DFT results

Task: estimate the transition-state theory on HSE06-D3(BJ)//r²SCAN+rVV10 result for the etch step CF4(g) → CF2 (on 1 N) + 2 F (each on 1 Si), with the surface's Si-N formed (CF4 breaking its C-F bond) on clean β-Si3N4(0001) surface (cell area 1.50 nm²) (remark: not checked against measurements; the surface is metastable, as it has a lower form).
Answer: log10 of the pseudo-first-order rate constant in s⁻¹ per free site, from the gas at 1 Torr and 25 °C -9.3, log10 of the pseudo-first-order rate constant in s⁻¹ per free site, from the gas at 1 Torr and 250 °C -4.1, log10 of the pseudo-first-order rate constant in s⁻¹ per free site, from the gas at 1 Torr and 600 °C -1.1, log10 of the rate constant (s⁻¹) from the adsorbed state at 25 °C -2.2, log10 of the rate constant (s⁻¹) from the adsorbed state at 250 °C 4.5 and log10 of the rate constant (s⁻¹) from the adsorbed state at 600 °C 8.2

Task: estimate the transition-state theory on RPBE//r²SCAN+rVV10 result for the etch step (*Ge)SiF3 + HF(g) → *GeH + SiF4(g) (HF breaking the last Si-Ge back bond) on Ge(111) with a monolayer of H (one on each outermost Ge atom) (in-plane cell area of 1.25 nm²) (remark: r2SCAN+rVV10 missed its lab check on barriers).
Answer: common logarithm of the rate in s⁻¹ per empty site for crossing the barrier from the gas at 1 Torr and 25 °C -22.7, common logarithm of the rate in s⁻¹ per empty site for crossing the barrier from the gas at 1 Torr and 250 °C -11.9 and common logarithm of the rate in s⁻¹ per empty site for crossing the barrier from the gas at 1 Torr and 600 °C -6.1

Q: What does transition-state theory on RPBE//r²SCAN+rVV10 give for the etch step H2O2(g) → H2O (near the surface, with no covalent bond to it) + O (on the site's neighbour Si and a further Si), with the surface's Si-Si parted (the first reaction of H2O2 near the Si-Si back bond of (*Si)2(*SiH)SiH; biaxially strained by +2%) on H-Si(100) surface (2×1, 1 H on each dimer atom) (in-plane cell area of 1.23 nm²) (remark: r2SCAN+rVV10 missed its lab check on barriers; another bond may react more easily)?
A: The common logarithm of the rate in s⁻¹ per empty site for crossing the barrier from the gas at 1 Torr and 25 °C is -12.9, the common logarithm of the rate in s⁻¹ per empty site for crossing the barrier from the gas at 1 Torr and 250 °C is -6.4 and the common logarithm of the rate in s⁻¹ per empty site for crossing the barrier from the gas at 1 Torr and 600 °C is -2.7.

Task: estimate the transition-state theory on RPBE//r²SCAN+rVV10 result for the etch step (*NH)2(*O)SiF + H(g) → (*NH)2SiHF + *O• (H• breaking the Si-O back bond, from the Si side; NH in place of two of the site's O neighbours) on α-cristobalite SiO2(101) with 4.9 single silanols per nm² (1.63 nm² cell) (remark: r2SCAN+rVV10 missed its lab check on barriers; a lower path may exist; semilocal DFT tends to lower or remove radicals' barriers; the saddle may be that of another motion).
Answer: common logarithm of the rate in s⁻¹ per empty site for crossing the barrier from the gas at 1 Torr and 25 °C -29.6, common logarithm of the rate in s⁻¹ per empty site for crossing the barrier from the gas at 1 Torr and 250 °C -14.8 and common logarithm of the rate in s⁻¹ per empty site for crossing the barrier from the gas at 1 Torr and 600 °C -6.9

Q: What does transition-state theory on ωB97M-V//r²SCAN+rVV10 give for the ligand transfer F* + AlCl2(CH3) → Cl* + AlFCl(CH3), which hands Cl to a top Al atom (originally bonded to 3 O and 3 F) on fluorinated α-Al2O3(0001), with 15.3 F per nm² (1.37 nm² cell) (remark: r2SCAN+rVV10 missed its lab check on barriers; a surface atom is also pulled from its site; the products lie above the transition state)?
A: The log10 of the pseudo-first-order rate constant in s⁻¹ per free site, from the gas at 1 Torr and 150 °C is -12.3, the log10 of the pseudo-first-order rate constant in s⁻¹ per free site, from the gas at 1 Torr and 250 °C is -9.9, the log10 of the pseudo-first-order rate constant in s⁻¹ per free site, from the gas at 1 Torr and 350 °C is -8.2, the log10 of the rate constant (s⁻¹) from the adsorbed state at 150 °C is -4.7, the log10 of the rate constant (s⁻¹) from the adsorbed state at 250 °C is -1.5 and the log10 of the rate constant (s⁻¹) from the adsorbed state at 350 °C is 0.6.

Task: estimate the transition-state theory on r²SCAN+rVV10 result for the reaction O-H* + TiCl4 → O-TiCl3* + HCl (first ligand exchange) on Si0.5Ge0.5(100) with Si–OH and Ge–H on each Si–Ge dimer, placed on alternate sides of the dimer row (surface supercell of 1.22 nm²) (remark: this method missed its lab check on barriers; one random arrangement of the alloy).
Answer: lg(r/s⁻¹) per free surface site, gas → TS, 1 Torr, 300 °C 4.2, lg(r/s⁻¹) per free surface site, gas → TS, 1 Torr, 400 °C 3.8, log10 of the rate constant in s⁻¹ from the adsorbed state at 100 °C 7.1, log10 of the rate constant in s⁻¹ from the adsorbed state at 200 °C 8.4, log10 of the rate constant in s⁻¹ from the adsorbed state at 300 °C 9.2 and log10 of the rate constant in s⁻¹ from the adsorbed state at 400 °C 9.8

Q: What does transition-state theory on HSE06-D3(BJ)//r²SCAN+rVV10 give for the reaction O-HfCl3* + H2O → O-HfCl2(OH)* + HCl (co-reactant's ligand exchange; following O-H* + HfCl4 → O-HfCl3* + HCl; the grafted Hf is bonded to one O and one OH of the surface) on amorphous InGaZnO4 with 6.9 OH per nm² (1.16 nm² cell) (remark: r2SCAN+rVV10 missed its lab check on barriers; a higher saddle may lie on the way; one patch of a glass that a learned potential made; other bonds change too; the products lie above the transition state; the reference surface relaxed to a lower form; the saddle may be that of another motion; this method's largest rise lies between other states)?
A: The lg(r/s⁻¹) per free surface site, gas → TS, 1 Torr, 300 °C is 1.7 and the lg(r/s⁻¹) per free surface site, gas → TS, 1 Torr, 400 °C is 2.0.

Task: estimate the transition-state theory on rev-vdW-DF2//r²SCAN+rVV10 result for the reaction PH3(g) → PH2* + H* (dissociative adsorption; PH2 goes to the Ga atom and H to the As atom) at two bonded surface atoms (bare Ga and bare As) on clean GaAs(111)A-2×2 (1.66 nm² cell) (remark: r2SCAN+rVV10 missed its lab check on barriers).
Answer: lg(r/s⁻¹) per free surface site, gas → TS, 1 Torr, 400 °C -3.5, lg(r/s⁻¹) per free surface site, gas → TS, 1 Torr, 550 °C -2.4, lg(r/s⁻¹) per free surface site, gas → TS, 1 Torr, 700 °C -1.6, log10 of the rate constant in s⁻¹ from the adsorbed state at 400 °C 3.7, log10 of the rate constant in s⁻¹ from the adsorbed state at 550 °C 5.2 and log10 of the rate constant in s⁻¹ from the adsorbed state at 700 °C 6.3